Q: What does hybrid DFT (HSE06) give for a platinum-on-aluminum substitution (Pt_Al) in 2H-aluminium nitride (charge 0, spin 3/2, about C3v symmetry, nucleus: Al with 4 N at 1.88 to 1.89 Å, 3.14 Å from the atom with the most spin, mean of 3 alike)?
A: The quadrupole coupling constant CQ(²⁷Al) is 2.38 MHz, the η_EFG is 0.20, the net unpaired spin inside the atomic Voronoi polyhedron is 0.008 electrons and the integrated d spin density inside the atomic PAW sphere is 0.003 electrons.